Simulation summary

Hf1 Ni2 Si2 (space group I4/mmm) | r²SCAN | electrical resistivity due to phonon scattering at 300 K in the direction of highest conductivity, calculated with r²SCAN: 8.35 uOhm cm | resistivity ratio of the least conductive to the most conductive direction at the r2SCAN level: 1.85 | ρ_ph(77 K) from Ziman's formula with r2SCAN: 1.76 uOhm cm | temperature coefficient of resistivity (TCR) due to electron-phonon scattering at 300 K, calculated with r2SCAN: 0.38 % per K | Drude relaxation time at 300 K (r2SCAN): 13.4 fs | plasma energy ħω_p (r2SCAN): 5.51 eV
Li2MgPb (space group Fm-3m) | r²SCAN | electrical resistivity due to phonon scattering at 300 K in the direction of highest conductivity, calculated with r²SCAN: 19.42 uOhm cm | resistivity ratio of the least conductive to the most conductive direction at the r2SCAN level: 1 | ρ_ph(77 K) from Ziman's formula with r2SCAN: 3.81 uOhm cm | temperature coefficient of resistivity (TCR) due to electron-phonon scattering at 300 K, calculated with r2SCAN: 0.36 % per K | Drude relaxation time at 300 K (r2SCAN): 10.3 fs | plasma energy ħω_p (r2SCAN): 4.95 eV
Al4 Ni1 Y1 (space group Cmcm) | r²SCAN | electrical resistivity due to phonon scattering at 300 K in the direction of highest conductivity, calculated with r²SCAN: 12.02 uOhm cm | resistivity ratio of the least conductive to the most conductive direction at the r2SCAN level: 3.3 | ρ_ph(77 K) from Ziman's formula with r2SCAN: 2.15 uOhm cm | phonon-limited TCR at 300 K: 0.383 % per K | Drude relaxation time at 300 K (r2SCAN): 14.2 fs | plasma energy ħω_p (r2SCAN): 4.40 eV
As2 La3 Te1 (space group P-3m1) | r²SCAN | electrical resistivity due to phonon scattering at 300 K in the direction of highest conductivity, calculated with r²SCAN: 20.73 uOhm cm | resistivity ratio of the least conductive to the most conductive direction at the r2SCAN level: 2.51 | ρ_ph(77 K) from Ziman's formula with r2SCAN: 4.50 uOhm cm | temperature coefficient of resistivity (TCR) due to electron-phonon scattering at 300 K, calculated with r2SCAN: 0.35 % per K | Drude relaxation time at 300 K (r2SCAN): 21.0 fs | plasma energy ħω_p (r2SCAN): 3.00 eV
Cd3 La1 (space group Fm-3m) | r²SCAN | electrical resistivity due to phonon scattering at 300 K in the direction of highest conductivity, calculated with r²SCAN: 20.87 uOhm cm | resistivity ratio of the least conductive to the most conductive direction at the r2SCAN level: 1 | ρ_ph(77 K) from Ziman's formula with r2SCAN: 4.67 uOhm cm | temperature coefficient of resistivity (TCR) due to electron-phonon scattering at 300 K, calculated with r2SCAN: 0.34 % per K | electron mean free time in the Drude model at 300 K: 9.1 fs | plasma energy ħω_p (r2SCAN): 5.08 eV
N1 Pb1 Sc3 (space group Pm-3m) | r²SCAN | electrical resistivity due to phonon scattering at 300 K in the direction of highest conductivity, calculated with r²SCAN: 37.26 uOhm cm | resistivity ratio of the least conductive to the most conductive direction at the r2SCAN level: 1 | ρ_ph(77 K) from Ziman's formula with r2SCAN: 4.40 uOhm cm | temperature coefficient of resistivity (TCR) due to electron-phonon scattering at 300 K, calculated with r2SCAN: 0.39 % per K | Drude relaxation time at 300 K (r2SCAN): 10.2 fs | plasma energy ħω_p (r2SCAN): 3.59 eV
N4 Sc3 Zr1 (space group Pm-3m) | r²SCAN | electrical resistivity due to phonon scattering at 300 K in the direction of highest conductivity, calculated with r²SCAN: 11.79 uOhm cm | resistivity ratio of the least conductive to the most conductive direction at the r2SCAN level: 1 | ρ_ph(77 K) from Ziman's formula with r2SCAN: 0.46 uOhm cm | temperature coefficient of resistivity (TCR) due to electron-phonon scattering at 300 K, calculated with r2SCAN: 0.52 % per K | electron mean free time in the Drude model at 300 K: 16.9 fs | plasma energy ħω_p (r2SCAN): 4.96 eV
B4 Nb1 Ti1 (space group P6/mmm) | r²SCAN | electrical resistivity due to phonon scattering at 300 K in the direction of highest conductivity, calculated with r²SCAN: 5.79 uOhm cm | resistivity ratio of the least conductive to the most conductive direction at the r2SCAN level: 1.06 | ρ_ph(77 K) from Ziman's formula with r2SCAN: 0.28 uOhm cm | temperature coefficient of resistivity (TCR) due to electron-phonon scattering at 300 K, calculated with r2SCAN: 0.50 % per K | Drude relaxation time at 300 K (r2SCAN): 18.0 fs | plasma energy ħω_p (r2SCAN): 6.79 eV
Be3 Pt1 Sc3 Si2 (space group P-62m) | r²SCAN | electrical resistivity due to phonon scattering at 300 K in the direction of highest conductivity, calculated with r²SCAN: 29.38 uOhm cm | resistivity ratio of the least conductive to the most conductive direction at the r2SCAN level: 1.14 | ρ_ph(77 K) from Ziman's formula with r2SCAN: 2.80 uOhm cm | phonon-limited TCR at 300 K: 0.43 % per K | Drude relaxation time at 300 K (r2SCAN): 15.8 fs | plasma energy ħω_p (r2SCAN): 3.11 eV
La1 Ni1 O1 P1 (space group P4/nmm) | r²SCAN | electrical resistivity due to phonon scattering at 300 K in the direction of highest conductivity, calculated with r²SCAN: 39.42 uOhm cm
Mo1 N1 Nb1 (space group P4/nmm) | r²SCAN | electrical resistivity due to phonon scattering at 300 K in the direction of highest conductivity, calculated with r²SCAN: 10.02 uOhm cm | resistivity ratio of the least conductive to the most conductive direction at the r2SCAN level: 4.97 | ρ_ph(77 K) from Ziman's formula with r2SCAN: 1.54 uOhm cm | temperature coefficient of resistivity (TCR) due to electron-phonon scattering at 300 K, calculated with r2SCAN: 0.40 % per K | Drude relaxation time at 300 K (r2SCAN): 11.4 fs | plasma energy ħω_p (r2SCAN): 5.61 eV
ScCuSi (space group P-62m) | r²SCAN | electrical resistivity due to phonon scattering at 300 K in the direction of highest conductivity, calculated with r²SCAN: 17.66 uOhm cm | resistivity ratio of the least conductive to the most conductive direction at the r2SCAN level: 2.45 | ρ_ph(77 K) from Ziman's formula with r2SCAN: 3.36 uOhm cm | phonon-limited TCR at 300 K: 0.393 % per K | Drude relaxation time at 300 K (r2SCAN): 35.0 fs | plasma energy ħω_p (r2SCAN): 2.19 eV